First-principles data

- Ba2GaSb2 in Ibam: r2SCAN+rVV10 plasma frequency 2.04 eV, root-mean-square Fermi velocity 3.86 ×10⁵ m/s, resistivity–mean free path product (ρλ) 52.8 ×10⁻¹⁶ Ω m², smallest principal plasma frequency 1.19 eV, largest principal value of ω<sub>p</sub> 3.00 eV, best-axis ρλ 29.3 ×10⁻¹⁶ Ω m²
- monoclinic Zn<sub>2</sub>Au<sub>2</sub>Ag in C2/m: r²SCAN bulk modulus K 124 GPa
- Mg2WMoO6 in P1: r2SCAN+U slope of E<sub>g</sub> versus pressure -2.8 meV/GPa, calculated bandgap volume deformation potential α<sub>V</sub> 0.52 eV, calculated rate of change of the minimum vertical gap with the natural logarithm of volume 0.36 eV, relative change in magnetic moment per unit volumetric strain, (dM/M)/(dV/V) 0.20, bulk modulus −V(∂P/∂V) 183 GPa
- monoclinic C<sub>8</sub>H<sub>12</sub>Br<sub>2</sub>Se in C2/c: r2SCAN+rVV10 shifted to the HSE06 gap long-wavelength refractive index 1.86, high-frequency dielectric constant ε<sub>∞</sub> 3.45, 589 nm refractive index 1.90, long-wavelength refractive-index anisotropy 0.240, Δn(589 nm) 0.279, Abbe's number 23
- monoclinic Mn<sub>3</sub>Zn<sub>3</sub>O<sub>8</sub> in C2/m: r2SCAN+U E<sub>form</sub> -1.87 eV per atom
- tetragonal Rh<sub>2</sub>NbTi<sub>3</sub> in P4/mmm: r²SCAN mean Bader charge on titanium atoms 1.22 e, mean Bader charge on niobium atoms -0.65 e, mean Bader charge on rhodium atoms -1.51 e
- tetragonal trimanganese tetraoxide (Mn<sub>3</sub>O<sub>4</sub>) in I4<sub>1</sub>/a: r2SCAN+U in-plane (ab) hole effective mass 10 m_e, hole mass parallel to the c-axis 12 m_e
- monoclinic C<sub>12</sub>H<sub>17</sub>NO<sub>4</sub>S in P2<sub>1</sub>: r2SCAN+rVV10 E<sub>form</sub> -0.34 eV per atom